Formula  Symmetry  Theory  Result
Cu4NiO5  C2/m, no. 12  DFT (r2SCAN)  mean atomic volume 10.4 A^3/atom
Sr2CrWO6  C2/m, no. 12  r²SCAN+U  maximum atomic magnetic moment μ_max 2.34 μ_B; μ0M 0.00 T; lowest energy among non-FM spin configurations, referenced to FM -90 meV per magnetic atom